First-principles data

I-42d CuGaTe2(110) on I-42d CuInSe2(110) was studied in r2SCAN+rVV10 with HSE06 band edges, where its barrier height for holes going from the film to the substrate equals 0.503 eV and its barrier height for electrons going from the substrate to the film equals 0.961 eV.
Within r2SCAN+rVV10 with HSE06 band edges, Pnma GeS(100) on Ibam Ba2ZnAs2(010) is found to have a barrier height for holes going from the film to the substrate of -0.734 eV and a barrier height for electrons going from the substrate to the film of -0.161 eV.
tetragonal CaHCl (001) on a TiO2 (112) (I41/amd) substrate was studied in r2SCAN+rVV10 with HSE06 band edges, where its barrier height for holes going from the film to the substrate equals 1.34 eV and its barrier height for electrons going from the substrate to the film equals 2.67 eV.
R-3 La4Ti3O12(10-14) on Fd-3m Ge(100) was studied in r2SCAN+rVV10 with HSE06 band edges, where its barrier height for holes going from the film to the substrate equals -3.28 eV and its barrier height for electrons going from the substrate to the film equals 0.541 eV.
cubic GaN (110) on a trigonal SrMg2Bi2 (10-11) substrate was studied in r2SCAN+rVV10 with HSE06 band edges, where its barrier height for holes going from the film to the substrate equals -2.24 eV and its barrier height for electrons going from the substrate to the film equals 0.200 eV.
F-43m AlAs(110) on Cc Cu2SiSe3(010), fit 2 was studied in r2SCAN+rVV10 with HSE06 band edges, where its barrier height for holes going from the film to the substrate equals -0.337 eV and its barrier height for electrons going from the substrate to the film equals 0.230 eV.
Within r2SCAN+rVV10 with HSE06 band edges, Ruddlesden-Popper Ca3Ti2O7 (100) on a cubic CaO (100) substrate is found to have a barrier height for holes going from the film to the substrate of -0.0316 eV and a barrier height for electrons going from the substrate to the film of -1.31 eV.
cubic SrS (100) on a tetragonal GeO2 (100) substrate, coincidence cell 3 was studied in r2SCAN+rVV10 with HSE06 band edges, where its barrier height for holes going from the film to the substrate equals 3.78 eV and its barrier height for electrons going from the substrate to the film equals 3.44 eV.
trigonal SnS2 (0001) on an InSe (0001) (P63/mmc) substrate was studied in r2SCAN+rVV10 with HSE06 band edges, where its barrier height for holes going from the film to the substrate equals -1.45 eV and its barrier height for electrons going from the substrate to the film equals -0.292 eV.
rhombohedral RbNdO2 (10-14) on a cubic SrTiO3 (110) substrate was studied in r2SCAN+rVV10 with HSE06 band edges (remark: 4f levels left out), where its barrier height for holes going from the film to the substrate equals 0.801 eV and its barrier height for electrons going from the substrate to the film equals 2.25 eV.
Within r2SCAN+rVV10 with HSE06 band edges, half-Heusler LiZnN (110) on a cubic BaSnO3 (110) substrate is found to have a barrier height for holes going from the film to the substrate of 2.13 eV and a barrier height for electrons going from the substrate to the film of 1.45 eV.
trigonal SrMg2Bi2 (0001) on a cubic GeTe (111) substrate was studied in r2SCAN+rVV10 with HSE06 band edges, where its barrier height for holes going from the film to the substrate equals 0.151 eV and its barrier height for electrons going from the substrate to the film equals 0.434 eV.
Within r2SCAN+rVV10 with HSE06 band edges, rhombohedral NaNO3 (0001) on a rhombohedral ZnGeO3 (0001) substrate is found to have a barrier height for holes going from the film to the substrate of -0.587 eV and a barrier height for electrons going from the substrate to the film of 0.0808 eV.
cubic BaSe (100) on a monoclinic Y2GeO5 (10-1) substrate was studied in r2SCAN+rVV10 with HSE06 band edges, where its barrier height for holes going from the film to the substrate equals 2.34 eV and its barrier height for electrons going from the substrate to the film equals -0.856 eV.
Within r2SCAN+rVV10 with HSE06 band edges, cation-ordered rock-salt Li3NbO4 (100) on a monoclinic Ga2O3 (100) substrate is found to have a barrier height for holes going from the film to the substrate of -0.189 eV and a barrier height for electrons going from the substrate to the film of 1.13 eV.
Within r2SCAN+rVV10 with HSE06 band edges, tetragonal BaO2 (001) on a tetragonal Ba4As2O (001) substrate is found to have a barrier height for holes going from the film to the substrate of -2.27 eV and a barrier height for electrons going from the substrate to the film of 0.454 eV.